{"formula": "gas-phase reaction SbH₂I⁻ → SbHI + H⁻", "xc": "ωB97M-V//ωB97X-D3(BJ)", "remark": "not checked against measurements", "dissociation energy at 0 K [eV]": 3.24}
{"formula": "gas-phase dissociation ZnH(NHtBu)⁺ → ZnH + NHtBu⁺ (rearranged)", "xc": "ωB97M-V//ωB97X-D3(BJ)", "remark": "not checked against measurements", "dissociation energy at 0 K [eV]": 0.44}
{"formula": "gas-phase dissociation GaH3(NHMe2)⁺ (in loosely held pieces) → GaH2(NHMe2)⁺ + H", "xc": "ωB97M-V//ωB97X-D3(BJ)", "remark": "not checked against measurements", "dissociation energy at 0 K [eV]": 0.78}
{"formula": "the gas-phase dissociation POF2⁺ → PF2 + O⁺", "xc": "ωB97M-V//ωB97X-D3(BJ)", "remark": "not checked against measurements", "dissociation energy at 0 K [eV]": 8.83}
{"formula": "gas-phase dissociation Sr(allyl)2⁻ → Sr(allyl)⁻ + allyl", "xc": "ωB97M-V//ωB97X-D3(BJ)", "remark": "not checked against measurements", "dissociation energy at 0 K [eV]": 1.95}
{"formula": "gas-phase dissociation Si(nPr)(OMe)⁺ → Si(OMe)⁺ + nPr", "xc": "ωB97M-V//ωB97X-D3(BJ)", "remark": "not checked against measurements", "dissociation energy at 0 K [eV]": 1.41}
{"formula": "gas-phase reaction MoH₃⁻ → MoH₂ + H⁻", "xc": "ωB97M-V//ωB97X-D3(BJ)", "remark": "not checked against measurements", "dissociation energy at 0 K [eV]": 2.85}
{"formula": "the gas-phase dissociation Ir(PF3)⁺ → Ir + PF3⁺", "xc": "ωB97M-V//ωB97X-D3(BJ)", "remark": "not checked against measurements; includes a large, rough spin-orbit shift", "dissociation energy at 0 K [eV]": 5.61}
{"formula": "gas-phase dissociation Ir(allyl)(CO)3⁻ (rearranged) → Ir(CO)3⁻ + allyl", "xc": "ωB97M-V//ωB97X-D3(BJ)", "remark": "not checked against measurements", "dissociation energy at 0 K [eV]": 1.12}
{"formula": "gas-phase dissociation GaMe(iBu)⁻ → GaMe + iBu⁻", "xc": "ωB97M-V//ωB97X-D3(BJ)", "remark": "not checked against measurements", "dissociation energy at 0 K [eV]": 2.24}
{"formula": "reaction MnCl(CO)⁺(g) → Mn(CO)⁺(g) + Cl(g)", "xc": "ωB97M-V//ωB97X-D3(BJ)", "remark": "not checked against measurements", "dissociation energy at 0 K [eV]": 3.92}
{"formula": "gas-phase dissociation SiMe3(OCH2CF3)⁺ → SiMe3⁺ + OCH2CF3", "xc": "ωB97M-V//ωB97X-D3(BJ)", "remark": "not checked against measurements", "dissociation energy at 0 K [eV]": 1.85}
{"formula": "ZnCl⁺ formation via neutral loss of SiCl₃ from Zn(SiCl₃)Cl⁺ in the gas phase", "xc": "ωB97M-V//ωB97X-D3(BJ)", "remark": "not checked against measurements", "dissociation energy at 0 K [eV]": 2.04}
{"formula": "gas-phase dissociation AlH2(CF3)⁺ (rearranged) → AlH(CF3)⁺ (rearranged) + H", "xc": "ωB97M-V//ωB97X-D3(BJ)", "remark": "not checked against measurements", "dissociation energy at 0 K [eV]": -0.05}
{"formula": "gas-phase release of a singly charged hydrogen cation from MnH(CO)⁺ to form Mn(CO)", "xc": "ωB97M-V//ωB97X-D3(BJ)", "remark": "not checked against measurements; a ligand is only loosely held, with no true bond", "dissociation energy at 0 K [eV]": 8.87}
{"formula": "gas-phase dissociation AlH3(NCMe)⁺ → AlH2(NCMe) + H⁺", "case": "NCMe: acetonitrile", "xc": "ωB97M-V//ωB97X-D3(BJ)", "remark": "not checked against measurements", "dissociation energy at 0 K [eV]": 8.37}